Simulation summary

With derived from AMSET without the carriers' screening of phonons (r2SCAN's bands fitted to HSE06's, with spin-orbit coupling), and from the phonons' Boltzmann equation (r2SCAN+rVV10), we obtain for ScInS3 (Cmc21) a peak figure of merit with holes at 600 K for the lattice scaled from 300 K of 0.082.
With derived from AMSET without the carriers' screening of phonons (r2SCAN's bands fitted to HSE06's, with spin-orbit coupling), and from the phonons' Boltzmann equation (r2SCAN+rVV10), we obtain for ZnAlSbTe (R3m, no. 160) a peak figure of merit with holes at 600 K for the lattice scaled from 300 K of 0.137.
With derived from AMSET without the carriers' screening of phonons (r2SCAN's bands fitted to HSE06's, with spin-orbit coupling), and from the phonons' Boltzmann equation (r2SCAN+rVV10), we obtain for KSb2Se4 (P-1, no. 2) a peak figure of merit with holes at 600 K for the lattice scaled from 300 K of 0.59.
With derived from AMSET without the carriers' screening of phonons (r2SCAN's bands fitted to HSE06's, with spin-orbit coupling), and from the phonons' Boltzmann equation (r2SCAN+rVV10), we obtain for Mg3TeSe2 (Cmc21, no. 36) (temperature: 600, bands: hse06, carriers: holes, doping: 19) a peak figure of merit with holes at 600 K for the lattice scaled from 300 K of 0.0407.
With derived from AMSET without the carriers' screening of phonons (r2SCAN's bands fitted to HSE06's, with spin-orbit coupling), and from the phonons' Boltzmann equation (r2SCAN), we obtain for RbGe (I41/acd) a peak figure of merit with holes at 600 K for the lattice scaled from 300 K of 0.197.
Calculations on LaGaSe2 (Pm) with derived from AMSET without the carriers' screening of phonons (r2SCAN's bands fitted to HSE06's, with spin-orbit coupling), and from the phonons' Boltzmann equation (r2SCAN) yield a peak figure of merit with holes at 600 K for the lattice scaled from 300 K of 0.316.
Calculations on Ag2CdGeTe4 (Pc) (temperature: 600, bands: hse06, carriers: holes, doping: 19) with derived from AMSET without the carriers' screening of phonons (r2SCAN's bands fitted to HSE06's, with spin-orbit coupling), and from the phonons' Boltzmann equation (r2SCAN) yield a peak figure of merit with holes at 600 K for the lattice scaled from 300 K of 1.18.
With derived from AMSET without the carriers' screening of phonons (r2SCAN's bands fitted to HSE06's, with spin-orbit coupling), and from the phonons' Boltzmann equation (r2SCAN+rVV10), we obtain for Sr3Ge2P4 (P21/c) a peak figure of merit with holes at 600 K for the lattice scaled from 300 K of 0.096.
Calculations on Cd3BeTe4 (P-43m, no. 215) with derived from AMSET without the carriers' screening of phonons (r2SCAN's bands fitted to HSE06's, with spin-orbit coupling), and from the phonons' Boltzmann equation (r2SCAN+rVV10) yield a peak figure of merit with holes at 600 K for the lattice scaled from 300 K of 0.314.
With derived from AMSET without the carriers' screening of phonons (r2SCAN's bands fitted to HSE06's, with spin-orbit coupling), and from the phonons' Boltzmann equation (r2SCAN+rVV10), we obtain for orthorhombic InS a peak figure of merit with holes at 600 K for the lattice scaled from 300 K of 0.139.
Calculations on ZnTe (F-43m) with derived from AMSET without the carriers' screening of phonons (r2SCAN's bands fitted to HSE06's, with spin-orbit coupling), and from the phonons' Boltzmann equation (r2SCAN+rVV10) yield a peak figure of merit with holes at 600 K for the lattice scaled from 300 K of 0.099.
Calculations on AgCuZnSiTe4 (I-4, no. 82) with derived from AMSET without the carriers' screening of phonons (r2SCAN's bands fitted to HSE06's, with spin-orbit coupling), and from the phonons' Boltzmann equation (r2SCAN+rVV10) yield a peak figure of merit with holes at 600 K for the lattice scaled from 300 K of 0.66.
With derived from AMSET without the carriers' screening of phonons (r2SCAN's bands fitted to HSE06's, with spin-orbit coupling), and from the phonons' Boltzmann equation (r2SCAN), we obtain for Ag2InGaO4 (P-3m1, no. 164) a peak figure of merit with holes at 600 K for the lattice scaled from 300 K of 0.159.
With derived from AMSET without the carriers' screening of phonons (r2SCAN's bands fitted to HSE06's, with spin-orbit coupling), and from the phonons' Boltzmann equation (r2SCAN+rVV10), we obtain for Mg3HgSe4 (P-43m, no. 215) a peak figure of merit with holes at 600 K for the lattice scaled from 300 K of 0.243.
Calculations on Li2PtO2 (Immm, no. 71) with derived from AMSET without the carriers' screening of phonons (r2SCAN's bands fitted to HSE06's, with spin-orbit coupling), and from the phonons' Boltzmann equation (r2SCAN) yield a peak figure of merit with holes at 600 K for the lattice scaled from 300 K of 0.053.